{"compound": "LiO6RuTe", "space_group": "P-31c", "method": "r²SCAN", "computed least direct gap [eV]": 1.17}
{"compound": "CaO4W", "space_group": "I41/a", "method": "r²SCAN", "computed least direct gap [eV]": 4.60}